{"formula": "NaBe2F5", "sg": "C2", "xc": "r²SCAN", "calculated direct band gap [eV]": 7.77}
{"formula": "La3IrGe3", "sg": "C2/m", "xc": "r²SCAN", "saturation magnetic polarisation Js [T]": 0.061, "spin polarization at EF [%]": 8}
{"formula": "NaLi3Ru2O6", "sg": "#12", "xc": "r²SCAN", "distance between the nearest ruthenium and oxygen atoms [angstrom]": 1.97, "distance between the nearest lithium and oxygen atoms [angstrom]": 1.99, "distance between the nearest sodium and oxygen atoms [angstrom]": 2.24}
{"formula": "Ca2InSi", "sg": "Amm2", "xc": "r²SCAN", "imaginary part of the interband dielectric function at 3 eV": 13, "imaginary part of the interband dielectric function at 5 eV": 6.2}
{"formula": "BiGaAl2S6", "sg": "#15", "xc": "r2SCAN+rVV10 shifted to the HSE06 gap", "n(0)": 2.42, "high-frequency dielectric constant": 5.86, "index of refraction at 589 nm": 2.58, "zero-frequency electronic birefringence Δn(0)": 0.146, "refractive-index anisotropy at 589 nm": 0.184, "Abbe value": 12}
{"formula": "CaZnSi", "sg": "#62", "xc": "r²SCAN", "mean interband ε″ (800–2500 nm)": 9.2}
{"formula": "Sc6SbTe2", "sg": "Pnma", "xc": "r²SCAN", "saturation magnetic polarisation Js [T]": 0.031, "spin polarization at EF [%]": 19}
{"formula": "Ba2RhSbO6", "sg": "#225", "xc": "HSE", "calculated electronic band gap [eV]": 1.12}
{"formula": "ScMgIrPd", "sg": "#99", "xc": "r²SCAN", "unscreened plasma energy of the conduction electrons [eV]": 3.16, "minimum principal-axis bare plasma energy ħω_p,min [eV]": 2.91, "energy of the lowest-lying plasmon [eV]": 13.17, "plasmonic quality factor −ε1/ε2 at 633 nm": 0.69, "solar absorptance of an opaque sample [%]": 36, "T_vis of a 10 nm film [%]": 34}
{"formula": "Ca3Ag2In", "sg": "#65", "xc": "r²SCAN", "remark": "metallic, and in good metals electrons carry most of the heat", "ratio of bulk modulus to shear modulus": 1.95, "longitudinal sound velocity [km s⁻¹]": 3.75, "transverse sound velocity [km s⁻¹]": 2.07, "average sound velocity [km s⁻¹]": 2.31, "Debye temperature (ΘD) [K]": 232, "theoretical minimum κL [W m-1 K-1]": 0.50}
{"formula": "Cs3Pu2ZrTe6", "sg": "#12", "xc": "r2SCAN+rVV10 shifted to the HSE06 gap", "calculated onset energy in excess of the band gap Eg [eV]": 0.01, "threshold energy for direct absorption of 10 per micrometer [eV]": 0.64, "optical absorption coefficient for vertical transitions at a wavelength of 589 nm [per μm]": 10, "ideal solar cell efficiency for a 0.5 μm thick absorber with direct absorption only [%]": 18.7}
{"formula": "CsFeBP2O8(OH)", "sg": "P21/c", "xc": "r2SCAN+U", "second-order elastic constant C46 [GPa]": 21.6}
{"formula": "Ba4Ta3VO12", "sg": "#229", "xc": "r2SCAN+U", "L* (CIELAB colour)": 40, "a*": 41, "color parameter b*": 12, "CIE 1976 a,b chroma": 43}
{"formula": "Ca5MgNi4", "sg": "#12", "xc": "r²SCAN", "plasma frequency ωp [eV]": 2.90, "rms Fermi velocity ⟨v_F²⟩^(1/2) [×10⁵ m/s]": 3.41, "product of electrical resistivity ρ and carrier mean free path λ [×10⁻¹⁶ Ω m²]": 22.0, "smallest principal plasma frequency [eV]": 2.56, "Drude plasma energy (maximum over directions) [eV]": 3.21, "resistivity scaling figure of merit ρλ for the best axis [×10⁻¹⁶ Ω m²]": 16.1}
{"formula": "C14H11NO2", "sg": "#2", "xc": "r2SCAN+rVV10", "energy spacing of the two uppermost valence bands [eV]": 0.00}
{"formula": "BaCaCdSe3", "sg": "#63", "xc": "r2SCAN+rVV10 shifted to the HSE06 gap", "calculated onset energy in excess of the band gap Eg [eV]": 0.06, "threshold energy for direct absorption of 10 per micrometer [eV]": 3.83, "optical absorption coefficient for vertical transitions at a wavelength of 589 nm [per μm]": 0.00, "ideal solar cell efficiency for a 0.5 μm thick absorber with direct absorption only [%]": 7.0}
{"formula": "C10H9Cl3IO4S4", "sg": "P-1", "xc": "r2SCAN+rVV10", "C 2p orbital occupancy per atom": 2.7, "C 2p-band center vs. VBM (occupied states) [eV]": -5.77, "H 1s orbital occupancy per atom": 0.6, "H 1s-band center vs. VBM (occupied states) [eV]": -6.10, "O 2p orbital occupancy per atom": 4.7, "O 2p-band center vs. VBM (occupied states) [eV]": -4.38}
{"formula": "CaMg4Sn5", "sg": "#123", "xc": "r²SCAN", "mean Bader atomic volume of calcium [Å3]": 15.6, "mean Bader atomic volume of magnesium [Å3]": 7.9, "mean Bader atomic volume of tin [Å3]": 40.0}
{"formula": "Mo12PtGe3", "sg": "Pmmm", "xc": "r²SCAN", "resistivity–mean free path product along the worst axis [×10⁻¹⁶ Ω m²]": 26.0}
{"formula": "Ba4Pd3O9", "sg": "#1", "xc": "HSE", "calculated electronic band gap [eV]": 3.01}
{"formula": "YAB (YAl3(BO3)4)", "sg": "R32", "xc": "r²SCAN", "distance to the convex hull [meV/atom]": 0.0, "E_coh per atom [eV per atom]": 6.77, "density [g/cm³]": 3.74, "measured": "density = 3.72 g/cm³ (huntite type, single crystal)"}
{"formula": "PbBiVO5", "sg": "#12", "xc": "r²SCAN", "calculated electronic band gap [eV]": 2.82}
{"formula": "PbAmF7", "sg": "#4", "xc": "r²SCAN", "b-axis electron effective mass [m₀]": 0.86, "electron effective mass me* at 8° to [10−1] [m₀]": 1.0, "electron effective mass me* at 9° to [101] [m₀]": 1.1}
{"formula": "Pd4Cu2Zn", "sg": "#1", "xc": "r²SCAN", "average volume per atom [A^3/atom]": 13.9}
{"formula": "Y6P5Se", "sg": "#12", "xc": "r²SCAN", "second-order elastic constant C44 [GPa]": 77.5, "second-order elastic constant C55 [GPa]": 76.8, "second-order elastic constant C66 [GPa]": 64.1, "second-order elastic constant C15 [GPa]": -17.9, "second-order elastic constant C25 [GPa]": 19.1, "second-order elastic constant C35 [GPa]": 0.5}
{"formula": "Ca3In2As4", "sg": "#58", "xc": "r2SCAN+rVV10", "mh* along a [m₀]": 0.13, "mh* (∥ b) [m₀]": 0.61, "effective hole mass along the crystallographic c axis [m₀]": 0.73}
{"formula": "ZnTiN2", "sg": "P3m1", "xc": "r²SCAN", "average QTAIM charge of Zn [e]": 1.11, "average QTAIM charge of Ti [e]": 2.10, "average QTAIM charge of N [e]": -1.61}
{"formula": "Ca2Ir3Sn", "sg": "R-3m", "case": "119Sn Mössbauer spectrum", "xc": "r²SCAN", "Sn isomer shift δ (vs. CaSnO3 or SnO2) [mm/s]": 1.46, "quadrupole splitting ΔEQ of Sn [mm/s]": 0.87, "electric field gradient Vzz at Sn [×10²¹ V/m²]": -10.5, "asymmetry parameter η of the Sn EFG tensor": 0.00}
{"formula": "ZrCuZn", "sg": "#194", "xc": "r²SCAN", "unscreened plasma energy of the conduction electrons [eV]": 4.86, "minimum principal-axis bare plasma energy ħω_p,min [eV]": 3.11, "energy of the lowest-lying plasmon [eV]": 14.71, "plasmonic quality factor −ε1/ε2 at 633 nm": 0.25, "solar absorptance of an opaque sample [%]": 38, "T_vis of a 10 nm film [%]": 19}
{"formula": "monoclinic Ag2Mo2O7", "sg": "#14", "xc": "r²SCAN", "second-order elastic constant C46 [GPa]": 2.9}
{"formula": "YMgO", "sg": "#64", "xc": "r²SCAN", "N(EF) [per eV per atom]": 0.17}
{"formula": "LiGeSbSe3", "sg": "#156", "xc": "r²SCAN", "electric field gradient Vzz at Li [×10²¹ V/m²]": 0.012, "asymmetry parameter η of the Li EFG tensor": 0.00, "size of the Li NMR quadrupolar coupling CQ [MHz]": 0.012, "highest NQR transition frequency for Li [MHz]": 0.006, "electric field gradient Vzz at Ge [×10²¹ V/m²]": -0.95, "asymmetry parameter η of the Ge EFG tensor": 0.00}